TiMo2RuN4 (P-3m1); rev-vdW-DF2; N(E) within ~0.4 eV of EF 0.631 states/eV per atom
LaCuIn (P31m), substitutional Sn impurity at the In site, on 1 of 9 sublattice sites; BEEF-vdW; N(E) within ~0.4 eV of EF 0.689 states/eV per atom